{"formula": "In_Hf near the a-HfO2/a-InGa3Zn2O8 interface", "case": "1.8 Å into the amorphous HfO2 from interface 1, at a site bonded to 6 O", "xc": "r²SCAN", "remark": "one site in one model; shallow levels aren't counted", "most stable defect charge state with the Fermi energy at the amorphous InGa3Zn2O8 valence-band edge [e]": 1, "q at EF = E_CBM of amorphous InGa3Zn2O8 [e]": -1}